When Al on Si's site next to Zn on Si's site in diamond cubic Si (Fd-3m) (charge -1) is calculated with DFT-r2SCAN (remark: such values missed their lab check; one k-point can split like atoms by about 0.3 eV; the frozen core may make Si's shifts 10 to 20% too large), the ΔEB(Si 2p) relative to the perfect crystal (initial state, mean of 2 atoms 4.9 Å from the defect centre) is -0.12 eV and the defect-induced change in the 2p binding energy of one silicon atom 5.0 Å from the center of the defect (initial-state model, relative to the perfect crystal) is -0.16 eV.

When the Ge_Si-V_Si complex in alpha-quartz SiO2 (P3221, No. 154) (charge state 0) is calculated with DFT-r2SCAN (remark: such values missed their lab check; the frozen core may make Si's shifts 10 to 20% too large), the defect-induced change in the 2p binding energy of one silicon atom 2.5 Å from the center of the defect (initial-state model, relative to the perfect crystal) is 0.38 eV, the defect-induced change in the 2p binding energy of one silicon atom 3.7 Å from the center of the defect (initial-state model, relative to the perfect crystal) is 0.26 eV, the defect-induced change in the 2p binding energy of one silicon atom 3.8 Å from the center of the defect (initial-state model, relative to the perfect crystal) is 0.22 eV, the defect-induced change in the 2p binding energy of one silicon atom 4.4 Å from the center of the defect (initial-state model, relative to the perfect crystal) is -0.28 eV, the defect-induced change in the 2p binding energy of one silicon atom 4.6 Å from the center of the defect (initial-state model, relative to the perfect crystal) is 0.37 eV and the defect-induced change in the 2p binding energy of one silicon atom 5.2 Å from the center of the defect (initial-state model, relative to the perfect crystal) is 0.38 eV.

When a H_i center in Si2N2O (Cmc21, No. 36) (charge state -1) is calculated with DFT-r2SCAN (remark: such values missed their lab check; the frozen core may make Si's shifts 10 to 20% too large), the defect-induced change in the 2p binding energy of one silicon atom 4.8 Å from the center of the defect (initial-state model, relative to the perfect crystal) is -0.90 eV.

We ran DFT-r2SCAN on the Si_N-V_N complex in β-Si3N4 (net charge 0, on 3-fold N (N–Si distance 1.73 Å) and 3-fold N (N–Si distances 1.73 to 1.74 Å) sites) (remark: such values missed their lab check; the frozen core may make Si's shifts 10 to 20% too large) and found that its defect-induced change in the 2p binding energy of one silicon atom 1.0 Å from the center of the defect (initial-state model, relative to the perfect crystal) is -3.15 eV, its defect-induced change in the 2p binding energy of one silicon atom 1.5 Å from the center of the defect (initial-state model, relative to the perfect crystal) is -0.80 eV, its defect-induced change in the 2p binding energy of one silicon atom 2.0 Å from the center of the defect (initial-state model, relative to the perfect crystal) is 0.05 eV, its defect-induced change in the 2p binding energy of one silicon atom 2.8 Å from the center of the defect (initial-state model, relative to the perfect crystal) is -0.25 eV and its ΔEB(Si 2p) relative to the perfect crystal (initial state, mean of 2 atoms 3.0 Å from the defect centre) is -0.57 eV.

We ran DFT-r2SCAN on a V_Hf center in zircon-type HfSiO4 (charge state 0) (remark: such values missed their lab check) and found that its ΔEB(Si 2p) relative to the perfect crystal (initial state, mean of 2 atoms 3.6 Å from the defect centre) is -0.55 eV.

When B on C's site in 4H-SiC (P63mc) (4H polytype, charge -1, on the C site with 4 Si at 1.89 Å) is calculated with DFT-r2SCAN (remark: such values missed their lab check; the frozen core may make Si's shifts 10 to 20% too large), the ΔEB(Si 2p) relative to the perfect crystal (initial state, mean of 4 atoms 1.9 Å from the defect centre) is -1.09 eV.

When a H_i center in zincblende Si0.5Ge0.5 (F-43m, No. 216) (chemically ordered alloy, defect charge +1) is calculated with DFT-r2SCAN (remark: such values missed their lab check; one k-point can split like atoms by about 0.3 eV; the frozen core may make Si's shifts 10 to 20% too large), the defect-induced change in the 2p binding energy of one silicon atom 1.6 Å from the center of the defect (initial-state model, relative to the perfect crystal) is 0.72 eV, the ΔEB(Si 2p) relative to the perfect crystal (initial state, mean of 2 atoms 3.1 Å from the defect centre) is 0.35 eV, the defect-induced change in the 2p binding energy of one silicon atom 3.2 Å from the center of the defect (initial-state model, relative to the perfect crystal) is 0.36 eV and the ΔEB(Si 2p) relative to the perfect crystal (initial state, mean of 4 atoms 4.1 Å from the defect centre) is 0.28 eV.